DFT results

Q: What does HSE06+rVV10 on r2SCAN+rVV10 geometries give for Re single atom on free-standing graphene with a V_C defect whose 3 nearest-neighbour atoms are substituted by N (remark: the same calculation in r2SCAN+rVV10 missed its lab check)?
A: The energy change from an adatom on the pristine sheet to the transition state for crossing the sheet is -1.46 eV.

Task: estimate the HSE06+rVV10 on r2SCAN+rVV10 geometries result for one rhenium atom on free-standing monolayer 1H-MoSe2 with one molybdenum vacancy (remark: the same calculation in r2SCAN+rVV10 missed its lab check).
Answer: energy at the most stable site relative to an adatom on the pristine sheet -11.38 eV

Q: What does rev-vdW-DF2 on r2SCAN+rVV10 geometries give for one rhenium atom on free-standing monolayer 1H-MoS2 with oxygen in place of one sulfur of the upper face (remark: the same calculation in r2SCAN+rVV10 missed its lab check)?
A: The energy at the most stable site relative to an adatom on the pristine sheet is -1.72 eV and the energy change from an adatom on the pristine sheet to the transition state for crossing the sheet is 1.36 eV.